Task: estimate the r²SCAN+U+rVV10 result for KTl$_2$WCl$_8$ (P2/m).
Answer: formation enthalpy -1.21 eV/atom

Task: estimate the DFT (r2SCAN) result for Pd8SbP2 (C2/m).
Answer: formation enthalpy -0.47 eV/atom